Simulation summary

C3 N2 Si4 Zn1 (I4̄m2); r2SCAN meta-GGA; magnetic moment: 0.00 μB/atom
As2SeS2 (Pnma); r²SCAN+rVV10; volume: 27.0 Å³/atom
Al1 Li1 Mg2 Na1 O12 P3 (101) surface (Iba2); r2SCAN meta-GGA (remark: perhaps lowered by a distortion); surface energy: 1.25 J/m2
O24 Te7 W1 (R3̄); r2SCAN meta-GGA; formation energy: -1.10 eV/atom
Mg3BeSi2O8 (R3); r²SCAN, Reuss's bound at 300 K; Reuss bulk modulus at 300 K by r2SCAN: 124.1 GPa
Co1 Cu1 (011̄2) surface (P3̄m1); r2SCAN meta-GGA; surface energy: 1.96 J/m2
LaOSe (I41/acd); HSE06 hybrid DFT; theoretical band gap: 1.40 eV
HfZrRu2Te2 (P-4m2); r2SCAN meta-GGA; formation energy: -0.77 eV/atom